{"compound": "SrCaRhAgN", "space_group": "Pmmm", "method": "RPA@r2SCAN", "energy of mixing ΔE_mix (reference states: Ca₂RhAgN and Sr₂RhAgN, both in space group P4/mmm) [meV atom⁻¹]": 15.56}